First-principles data

r²SCAN+rVV10 run on polar orthorhombic Pca2₁ Hf0.5Zr0.5O2 with a proton bound to O at the 180° domain wall on (110), with the tetragonal pattern reversed and the polar layers in register, cations ordered in planes that alternate along c, charge +1, defect at (0.25, 0.25, 0.25) of the non-polar parent's cell, 4-fold O site, one defect per 74 Å² of wall, wall moving with oxygen crossing the cation plane (remark: not checked against measurements; depends on the cell's width) finished: pristine-wall migration barrier for the same area of wall = 0.245 eV